Computed values

amorphous Si3N4, surface groups: 4.3 NH2/nm² + 4.3 NH/nm², HfCl4 adsorbed on a full inhibitor layer of 1,2-ethanedithiol (bound by ethanedithiol + NH2* → C2H5S2* + NH3; 3.4 per nm²), 1.16 nm² cell by HSE06-D3(BJ)//r2SCAN+rVV10 (remark: not checked against measurements; one patch of a glass that a learned potential made; the reference layer relaxed to a lower form; the slab has a lower form) → molecular adsorption energy (negative if bound) -1.33 eV
methylated amorphous SiO2 (a model of SiOCH), with 2.8 Si-CH3 and 1.4 OH per nm², butylamine adsorbed, 1.45 nm² cell by r2SCAN+rVV10 (remark: not checked against measurements; one patch of a glass that a learned potential made; the slab may have a lower form) → molecular adsorption energy (negative if bound) -1.05 eV
pristine W(110), tetrakis(dimethylamido)hafnium adsorbed on a full inhibitor layer of isopropanol (bound by iPrOH → C3H7O* + ½ H2; 4.0 per nm²), less one molecule per cell,, 1.48 nm² cell by optB88-vdW//r2SCAN+rVV10 (remark: not checked against measurements) → molecular adsorption energy (negative if bound) -0.87 eV
bare Mo(110), H2 adsorbed on a full inhibitor layer of acetylacetone (enol) (bound by Hacac → C5H7O2* + ½ H2; 3.3 per nm²), 1.54 nm² cell by optB88-vdW//r2SCAN+rVV10 (remark: r2SCAN+rVV10 missed its lab check on layers' densities and losses) → molecular adsorption energy (negative if bound) -0.08 eV
pristine Cu(111), tetraisopropoxohafnium adsorbed on a full inhibitor layer of butanethiol (bound by BuSH → C4H9S* + ½ H2; 6.1 per nm²), 1.48 nm² cell by optB88-vdW//r2SCAN+rVV10 (remark: not checked against measurements) → molecular adsorption energy (negative if bound) -1.02 eV
non-crystalline HfO2 with an areal fluorine density of 6.7 atoms nm⁻², (dimethylamino)trimethylsilane adsorbed, 1.19 nm² cell by r2SCAN+rVV10 (remark: not checked against measurements; one patch of a glass that a learned potential made; the slab has a lower form) → molecular adsorption energy (negative if bound) -1.56 eV
bare Ru(0001), HfCl4 adsorbed on a full inhibitor layer of acetic acid (bound by AcOH → C2H3O2* + ½ H2; 7.6 per nm²), 1.57 nm² cell by optB88-vdW//r2SCAN+rVV10 (remark: not checked against measurements) → molecular adsorption energy (negative if bound) -0.47 eV
bare TiN(100), MoF6 adsorbed on a full inhibitor layer of butylphosphonic acid (bound by BuPO3H2 → PC4H10O3* + ½ H2; 5.6 per nm²), less one molecule per cell,, 1.78 nm² cell by rev-vdW-DF2//r2SCAN+rVV10 (remark: not checked against measurements; it binds more strongly between the inhibitors; the adsorbed precursor is ionized, so this holds only at about one per cell) → molecular adsorption energy (negative if bound) -1.21 eV
bare amorphous Al2O3, MoOCl4 adsorbed, 1.11 nm² cell by r2SCAN+rVV10 (remark: one patch of a glass that a learned potential made; the adsorbed molecule has a nearly broken bond) → molecular adsorption energy (negative if bound) -2.37 eV
bare Pt(111), HfCl4 adsorbed on a full inhibitor layer of butanethiol (bound by BuSH → C4H9S* + ½ H2; 5.4 per nm²), less one molecule per cell,, 1.67 nm² cell by r2SCAN+rVV10 (remark: not checked against measurements) → molecular adsorption energy (negative if bound) -0.46 eV